Calculated properties

Calculations on AgCuSb (F-43m) (-4.5% biaxial strain in the (001) plane) with r2SCAN yield a volume of 19.0 Å3/atom.